Ca-Si co-doped wurtzite AlN with 16.7% Ca and 16.7% Si on the cation sites, (0001) film, +2% biaxial strain, one Al32Ca8Si8N48 SQS
functional: LDA
remark: not checked against measurements
longitudinal sound speed along c at open circuit: 9.41 km/s

a Si dangling bond (backed by one Ge, one O and one Si) near the interface of HfO2/SiO2 on Si0.75Ge0.25(001) strained to Si, 0.6 Å into the Si0.75Ge0.25 from interface 1, the upper (001) face of Si0.75Ge0.25 against SiO2, total charge 0, reaction: Si• + HF → Si-F + H
functional: LC-ωPBE
remark: one path at one site in one model; the released atom ends up bonded, not free; an end point may not be fully relaxed; the reactants have a lower arrangement; not checked against measurements
forward barrier: 1.36 eV
reaction energy (final less initial state): -0.81 eV

Pt, Hf_{Pt} center
functional: PBEsol
remark: this method missed its lab check
relaxation volume: 3.5 Å³
slope of the formation energy with tensile biaxial strain in the (111) plane: -49 meV/%
slope of the formation energy with tensile strain under uniaxial stress along [100]: -11 meV/%

P in place of one Mo atom 1.7 Å below the Si-terminated hexagonal MoSi2(10-11) surface, P relaxes off the site
functional: BEEF-vdW on rescaled rev-vdW-DF2 geometries
remark: the same calculation in rev-vdW-DF2 missed its lab check on pure metals; metastable, as the impurity lies lower away from the site
substitution energy (P taken from gaseous PH3 minus 3/2 H2, Mo returned to solid Mo): 1.79 eV
segregation energy (from the like site 4.6 Å deep, negative if this site is favored): -2.41 eV

Si [Fd-3m], ordered alloy with indium at a site fraction x = 1/16 on the silicon sublattice, electrically neutral F-43m cell of Si15In, shear loading along [11-2] on (111), fully relaxed apart from the imposed shear
functional: RPBE
true shear stress (at 1.4% shear strain): 0.47 GPa
true shear stress (at 3.5% shear strain): 1.18 GPa
true shear stress (at 7% shear strain): 2.42 GPa
true shear stress (at 10.5% shear strain): 3.60 GPa
true shear stress (at 14% shear strain): 4.55 GPa
true shear stress (at 17.5% shear strain): 5.26 GPa

iodine–tungsten neutral-atom pair in isolation, lowest-energy electronic solution found, head-on encounter, energy as ECM
functional: scalar-relativistic MP2
remark: not checked against measurements
distance of closest approach (at 300 eV): 1.006 Å
distance of closest approach (at 1000 eV): 0.751 Å

sixfold-coordinated site on ScF3(100), reaction ScCl2* + F* → Sc vacancy + ScFCl2(g) at a top Sc atom (originally bonded to 6 F), surface area of 1.62 nm² per cell
functional: r²SCAN+rVV10
remark: not checked against measurements; includes a rearrangement of the surface; the vacancy's form may be peculiar to r2SCAN+rVV10
desorption energy of the etch product: 4.73 eV

bare NiAl(110), O atom (bonded to H and C, and to Al of the surface) of intact adsorbed CF3COOH, coverage 1.08 per nm²
functional: r²SCAN ΔSCF on r²SCAN+rVV10 geometries
remark: its lab check passed, but had no case like this
core-level O 1s binding energy (from the Fermi level, calibrated to one measured line): 532.94 eV

clean Ru(0001), reaction HfCp(NMe2)3 → C11H22HfN3* + H* (by C-H scission; HfCp(NMe2)3 = (cyclopentadienyl)tris(dimethylamido)hafnium) at a full inhibitor layer of hexanethiol (bound by HexSH → C6H13S* + ½ H2; 5.7 per nm²), 1.57 nm² periodic slab, gas held at 10 Pa
functional: transition-state theory on rev-vdW-DF2//r²SCAN+rVV10
remark: not checked against measurements; from a constrained structure, not a true saddle; the final products' energy is unknown; the inhibitors move aside, over an unknown barrier; with estimated vibrations
log10 of the net rate per site in s⁻¹, ignoring competing reactions (150 °C): -97.7
log10 of the net rate per site in s⁻¹, ignoring competing reactions (250 °C): -80.4
log10 of the net rate per site in s⁻¹, ignoring competing reactions (350 °C): -68.6

Σ67 (337)[1-10] symmetric tilt grain boundary in fcc Ir
functional: PBEsol + Landauer transport
remark: the same calculation in r2SCAN missed its lab check
specific resistance: 0.590 fΩ m²
mean electron reflection probability: 54.5 %
Landauer conductance per area: 0.9238 ×10¹⁵ S/m²

3R-InSe, Cl_{i} center
functional: HSE06
distance from the Cl atom to its nearest neighbour, In (charge +1): 2.48 Å
distance from the Cl atom to its nearest neighbour, In (charge -1): 2.80 Å

underdense amorphous InGaZnO4 of density 5.53 g/cm³, Ga atom (neighbours O at 1.84, 1.85, 1.85 and 1.86 Å; nearest metal Zn at 3.11 Å; 4.58 Å from the defect) at an O vacancy (charge +1; the missing O was bonded to 2 In, 1 Ga and 1 Zn; nearest metals Ga at 1.7 Å, Zn at 2.0 Å, In at 2.5 Å, In at 2.9 Å and Ga at 3.2 Å)
functional: LAK on r²SCAN geometries
remark: a learned potential made the glass; this form is never the stable one in HSE06
net s spin on the atom (in its PAW sphere): 0.005 electrons
net p spin on the atom (in its PAW sphere): 0.007 electrons
net d spin on the atom (in its PAW sphere): 0.001 electrons

amorphous InGaZnO_x (In/Ga/Zn molar ratio 5/1/3), O atom (neighbours Zn at 2.05 Å (which has 4 O), In at 2.15 Å (6 O), In at 2.21 Å (5 O), In at 2.27 Å (6 O); 2.4 Å from the defect) at an O vacancy (charge +2; the missing O was bonded to 4 In; nearest metals In at 2.2 Å, In at 2.4 Å, In at 2.4 Å, In at 2.4 Å and Zn at 3.6 Å)
functional: LAK ΔSCF on r²SCAN geometries
remark: not checked against measurements; a learned potential made the glass; without the cell's charged background, about 0.2 eV higher per unit of positive charge
core-level O 1s binding-energy shift (relative to its element's mean in the defect-free film): 0.32 eV

ScAl7N8 [Cm], P on Sc's site, an ordered alloy, with the pure elements as reservoirs
functional: r²SCAN with HSE06 band edges
remark: not checked against measurements
formation energy with Fermi level in mid gap: 2.31 eV
most stable charge with Fermi level in mid gap: 2 e

Ca-doped antipolar orthorhombic Pbca Hf0.5Zr0.5O2 with 9.38% Ca on the cation sites and 4.69% charge-compensating O vacancies on the O sites, σ = 0, single SQS configuration, Zr15Hf14Ca3O61
functional: HSE06 on r²SCAN+rVV10 geometries
remark: not checked against measurements; a more distorted form of the stress-free polar phase is lower
highest filled level relative to the polar Pca21 phase's (aligned at the anions): -0.18 eV
lowest empty level relative to the polar Pca21 phase's (aligned at the anions): -0.07 eV

the gas-phase reaction Ti(OEt)4 + H2S → Ti(OEt)3(SH) + EtOH
functional: ωB97M(2)//PBE0-D3(BJ)
remark: not checked against measurements; the saddle lies below the separated products; the barrier from the reactants' complex may be much higher
activation enthalpy at 298 K (one step, from separated reactants): 23.2 kJ/mol